First-principles data

formula, case, method, remark, result
reaction Mo(PhMe)2* → Mo(cyclo[C(CH2)CHCHCHCHCH])(PhMe)* + H* on Mo(110) precovered with 9.1 O per nm², slab cell with a surface area of 1.75 nm², harmonic transition-state theory on r²SCAN+rVV10//rev-vdW-DF2, "the same calculation in rev-vdW-DF2 missed its lab check on clean surfaces' barriers; the barrier may be too high, as the path starts above the reactants' lowest state; the layer rearranges into a higher form than its reference, and a lower one may exist; any barrier to entering the layer is left out", "log10(sr) at 300 °C, with sr the reactive sticking coefficient without blocking by the layer 0.0"
surface reaction H₂(ad) → 2 H(ad) on Ru(0001) with coadsorbed C₂H₅ (5.9 nm⁻²), slab cell with a surface area of 1.02 nm², harmonic transition-state theory on optB88-vdW//rev-vdW-DF2, "the same calculation in rev-vdW-DF2 missed its lab check on clean surfaces' barriers; any barrier to entering the layer is left out; no saddle, as the path falls straight to the products", "log10(sr) at 300 °C, with sr the reactive sticking coefficient without blocking by the layer -0.7"
"Si₃H₈* → SiH₃SiHSiH₃* + H* on Br-precovered, Si-terminated Mo₃Si(110) (7.4 Br/nm²)", slab cell with a surface area of 1.35 nm², harmonic transition-state theory on RPBE//rev-vdW-DF2, the saddle has no imaginary mode on a rigid slab, "log10(sr) at 300 °C, with sr the reactive sticking coefficient without blocking by the layer -28.7"
reaction Ir(EtCp)(chd)* → Ir(cyclo[C(CHCH3)CHCHCHCH])(chd)* + H* on Ir(211) precovered with 5.5 H per nm², "1.82 nm² cell, chd: 1,3-cyclohexadiene", harmonic transition-state theory on RPBE//rev-vdW-DF2, "may be too fast, as any rise to the separated fragments isn't counted", "log10(sr) at 300 °C, with sr the reactive sticking coefficient without blocking by the layer -11.5"
reaction SiH₂I₂* → SiH₂I* + I* on Si-terminated TaSi₂(10-12) precovered with 6.5 I per nm², slab cell with a surface area of 1.53 nm², harmonic transition-state theory on rev-vdW-DF2, "this method missed its lab check on clean surfaces' barriers; the barrier may be far too high, as the path may not begin at the reactant's lowest pose; the layer rearranges into a higher form than its reference, and a lower one may exist; the search may have missed a lower arrangement of the layer; any barrier to entering the layer is left out", "log10(sr) at 300 °C, with sr the reactive sticking coefficient without blocking by the layer -20.6"
the reaction Si2H6* → 2 SiH3* on Si-terminated CoSi2(111) precovered with 9.9 Cl per nm², 1.12 nm² cell, harmonic transition-state theory on r²SCAN+rVV10//rev-vdW-DF2, "the same calculation in rev-vdW-DF2 missed its lab check on clean surfaces' barriers; the layer has a lower arrangement that the search missed; the surface itself rearranges; the layer rearranges into a higher form than its reference, and a lower one may exist; may include a further rebuilding of the surface; no saddle, and the path may rise further", "log10(sr) at 300 °C, with sr the reactive sticking coefficient without blocking by the layer -38.0"
reaction Al(CH₃)₂Cl* → Al(CH₃)Cl* + CH₃* on Al-terminated RuAl(100) precovered with 1.9 PF₃ per nm², slab cell with a surface area of 1.07 nm², harmonic transition-state theory on RPBE//rev-vdW-DF2, "the surface itself rearranges; may be too fast, as any rise to the separated fragments isn't counted", "log10(sr) at 300 °C, with sr the reactive sticking coefficient without blocking by the layer -4.1"
reaction Sc(Me-amd)Cp2* → Sc(cyclo[CCHCHCHCH])(Me-amd)(Cp)* + H* on Al/Sc-terminated Al3Sc(111) precovered with 10.3 Sc per nm², "2.03 nm² cell, Me-amd: N,N'-dimethylacetamidinate", harmonic transition-state theory on RPBE//rev-vdW-DF2, "the barrier may be far too high, as the path may not begin at the reactant's lowest pose; the surface itself rearranges; the program warned about an electronic state; the barrier may be far too high, as the top wasn't joined to the reactant; no saddle, as the path falls straight to the products; may be too fast, as any rise to the separated fragments isn't counted", log₁₀ of the surface reaction probability per collision from the gas phase at 300 °C -5.9
reaction Ni(CH2CHCH2)(Cp)* → Ni(CH2CHCH)(Cp)* + H* on Ni-terminated δ-Ni2Si(100) (axes b < a < c) precovered with 1.9 CH2CHCH2 per nm², slab cell with a surface area of 1.05 nm², harmonic transition-state theory on RPBE//rev-vdW-DF2, "the layer rearranges into a higher form than its reference, and a lower one may exist; may be too fast, as any rise to the separated fragments isn't counted", "log10(sr) at 300 °C, with sr the reactive sticking coefficient without blocking by the layer -15.6"
reaction Rh(C2H4)2(acac)* → Rh(CH3C(O)CHC(CH2)O)(C2H4)2* + H* on Rh(111) precovered with 7.6 CO per nm², "1.57 nm² cell, acac: acetylacetonate", harmonic transition-state theory on r²SCAN+rVV10//rev-vdW-DF2, "the same calculation in rev-vdW-DF2 missed its lab check on clean surfaces' barriers; any barrier to entering the layer is left out; the slab's lower magnetic state isn't used; may be too fast, as any rise to the separated fragments isn't counted", "log10(sr) at 300 °C, with sr the reactive sticking coefficient without blocking by the layer 0.0"
reaction CoCp2* → Co(cyclo[CCHCHCHCH])(Cp)* + H* on Co/Si-terminated CoSi(100) precovered with 10.2 H per nm², slab cell with a surface area of 1.56 nm², harmonic transition-state theory on r²SCAN+rVV10//rev-vdW-DF2, "the same calculation in rev-vdW-DF2 missed its lab check on clean surfaces' barriers; any barrier to entering the layer is left out; the slab's lower magnetic state isn't used; may be too fast, as any rise to the separated fragments isn't counted", "log10(sr) at 300 °C, with sr the reactive sticking coefficient without blocking by the layer 0.0"
"Si₂H₆* → SiH₃SiH₂* + H* on I-precovered, Si-terminated NbSi₂(10-12) (5.2 I/nm²)", slab cell with a surface area of 1.53 nm², harmonic transition-state theory on RPBE//rev-vdW-DF2, "the layer rearranges into a higher form than its reference, and a lower one may exist; any barrier to entering the layer is left out; no saddle, as the path falls straight to the products", "log10(sr) at 300 °C, with sr the reactive sticking coefficient without blocking by the layer -8.7"
SiH₂I₂* → SiHI₂* + H* on Ni/Si-terminated NiSi(111) with 1.3 iPr-amd per nm², "1.54 nm² cell, iPr-amd: N,N'-diisopropylacetamidinate", harmonic transition-state theory on rev-vdW-DF2, this method missed its lab check on clean surfaces' barriers; any barrier to entering the layer is left out, "log10(sr) at 300 °C, with sr the reactive sticking coefficient without blocking by the layer -0.4"
SiH₂I₂* → SiHI₂* + H* on Si-terminated C54-TiSi₂(111) with 5.9 I/nm² preadsorbed, slab cell with a surface area of 1.36 nm², harmonic transition-state theory on RPBE//rev-vdW-DF2, "the layer has a lower arrangement that the search missed; the surface itself rearranges; only an estimate, as no saddle converged", "log10(sr) at 300 °C, with sr the reactive sticking coefficient without blocking by the layer -25.4"
SiH₃CH₃(a) → SiH₂CH₃(a) + H(a) on Si-terminated t-WSi₂(112) predosed to a coverage of 6.4 Br atoms/nm², slab cell with a surface area of 1.24 nm², harmonic transition-state theory on optB88-vdW//rev-vdW-DF2, the same calculation in rev-vdW-DF2 missed its lab check on clean surfaces' barriers; the layer has a lower arrangement that the search missed; the surface itself rearranges, "log10(sr) at 300 °C, with sr the reactive sticking coefficient without blocking by the layer -10.8"
reaction Cu(P(CH3)3)(acac)* → Cu(P(CH3)3)* + acac* on Al-terminated θ-CuAl2(001) precovered with 16.4 H per nm², "1.83 nm² cell, acac: acetylacetonate", harmonic transition-state theory on r²SCAN+rVV10//rev-vdW-DF2, "the same calculation in rev-vdW-DF2 missed its lab check on clean surfaces' barriers; the surface itself rearranges; the layer rearranges into a higher form than its reference, and a lower one may exist; may include a further rebuilding of the surface; may be too fast, as any rise to the separated fragments isn't counted; further bonds break past the saddle", "log10(sr) at 300 °C, with sr the reactive sticking coefficient without blocking by the layer 0.0"